| compound | space group | case | method | electronic DOS in a window of about ±0.4 eV centered on the Fermi energy [states/eV per atom] |
|---|---|---|---|---|
| AlNi | I4$_1$/amd, No. 141 | Au substituting for Ni, 1 out of 18 | PBEsol | 0.259 |
| MoP$_2$ | Cmc2$_1$, No. 36 | Ag substituting for Mo, Ag doping level: 12.5% | HISS | 0.140 |
| Ge$_2$SbSe$_3$ | P-1, No. 2 | Al substituting for Ge (3-fold site), 1 out of 12 | HSE06 | 0.172 |
| hexagonal Nb$_5$Si$_3$ | - | Pt substituting for Si, Pt doping level: 8.33% | HSE06 | 0.469 |
| Au$_4$Ba$_7$Ca$_4$Zr | Cm, No. 8 | dopant pair: middle | HSE06 | 0.834 |
| AgHfZn$_{14}$ | Amm2, No. 38 | neutral vacant Zn site (next to 1 Ag, 1 Hf and 12 Zn), periodic cell with 32 atoms | HSE12 | 0.246 |
| AlAsIn$_3$N$_3$ | P3m1, No. 156 | Sn substituting for As, 1 out of 4 | AM05 | 0.114 |
| Hf$_3$S$_5$Se$_5$Ta$_2$ | P3m1, No. 156 | neutral vacant Ta site (site 1 of 2), periodic cell with 45 atoms | r2SCAN+D3(BJ) | 0.220 |